First-principles data

TlGaSeTe, two-dimensional (2D) nanosheet / PBE+D3(BJ) (remark: doubtful) / work function φ 4.66 eV
ZrMoTe8 (P422), (100) surface, 6.6 Å film / revPBE / work function φ 4.28 eV